Simulation summary

1. ordered HfTe₀.₇₅Se₁.₂₅ (space group R3m, #160): Boltzmann transport at a constant relaxation time (r2SCAN's bands fitted to HSE06's, with spin-orbit coupling) peak power factor with electrons at 300 K for 10 fs 4.0 μW/(cm K²), peak power factor with electrons at 300 K for 10 fs along the best axis 4.4 μW/(cm K²), peak power factor with holes at 300 K for 10 fs 1.9 μW/(cm K²), peak power factor with holes at 300 K for 10 fs along the best axis 2.2 μW/(cm K²), Seebeck coefficient without doping at 300 K 2 μV/K, conductivity mass with 10²⁰ electrons per cm³ at 300 K 0.38 mₑ
2. Al2Si5As2 (space group P3m1): Boltzmann transport at a constant relaxation time (r2SCAN's bands fitted to HSE06's, with spin-orbit coupling) peak power factor with electrons at 300 K for 10 fs 14.0 μW/(cm K²), peak power factor with electrons at 300 K for 10 fs along the best axis 21.0 μW/(cm K²), peak power factor with holes at 300 K for 10 fs 3.7 μW/(cm K²), peak power factor with holes at 300 K for 10 fs along the best axis 8.3 μW/(cm K²), Seebeck coefficient without doping at 300 K -298 μV/K, conductivity mass with 10²⁰ electrons per cm³ at 300 K 0.37 mₑ
3. Cu₂HgSnTe₄ (space group I-4, #82): Boltzmann transport at a constant relaxation time (r2SCAN's bands fitted to HSE06's, with spin-orbit coupling) peak power factor with electrons at 300 K for 10 fs 4.6 μW/(cm K²), peak power factor with electrons at 300 K for 10 fs along the best axis 5.4 μW/(cm K²), peak power factor with holes at 300 K for 10 fs 4.4 μW/(cm K²), peak power factor with holes at 300 K for 10 fs along the best axis 4.4 μW/(cm K²), Seebeck coefficient without doping at 300 K -158 μV/K, conductivity mass with 10²⁰ electrons per cm³ at 300 K 0.29 mₑ